DFT results

Calculations on the reaction Si-C + HCl → Si-Cl + H-C of one molecule with one Si-C bond in non-crystalline SiCN hydrogenated to 21 at.% H (cell formula Si46N32C26H28) (at one 1.94 Å bond picked for a low transition state, with the attacked Si bonded to 2 N and 2 C, and the leaving C to 4 Si at angles of 85°, 91° and 134° to the bond, in the product) with r²SCAN+rVV10 (remark: the glass is a bond-switching model) yield a Si(attacked)–C(leaving) distance of 2.90 Å, an interatomic distance from the attacked Si center to the Cl of the reacting molecule of 2.29 Å, a separation of the migrating hydrogen from the molecule-derived chlorine of 3.84 Å and a C(leaving)–H(transferred) distance of 1.09 Å.

Calculations on the reaction Si-C + HBr → Si-Br + H-C of one molecule with one Si-C bond in amorphous SiOCN with 11% H (modelled as Si40O40N18C10H14) (at one 1.84 Å bond picked as typical, with the attacked Si bonded to 1 O and 3 C, and the leaving C to 2 H and 2 Si at angles of 105°, 109° and 114° to the bond, with the molecule beside it, before it reacts) with r²SCAN+rVV10 (remark: the glass is a bond-switching model) yield a Si(attacked)–C(leaving) distance of 1.84 Å, an interatomic distance from the attacked Si center to the Br of the reacting molecule of 5.43 Å, a separation of the migrating hydrogen from the molecule-derived bromine of 1.44 Å and a C(leaving)–H(transferred) distance of 5.79 Å.